| formula | symmetry | functional | result |
|---|---|---|---|
| Y2MoCrC3 | Cm | r²SCAN | elastic tensor component C46 17.6 GPa |
| CrFe2CoP2 | Pmc2_1 | r²SCAN | elastic tensor component C11 233 GPa; elastic tensor component C12 78.0 GPa; elastic tensor component C13 96.6 GPa; elastic tensor component C22 337 GPa; elastic tensor component C23 91.7 GPa; elastic tensor component C33 278 GPa |
| SrSF | Cmce | r²SCAN | elastic tensor component C44 49.3 GPa; elastic tensor component C55 25.4 GPa; elastic tensor component C66 24.2 GPa |
| WMo2Fe | Cmmm | r²SCAN | elastic tensor component C44 121 GPa; elastic tensor component C55 115 GPa; elastic tensor component C66 122 GPa |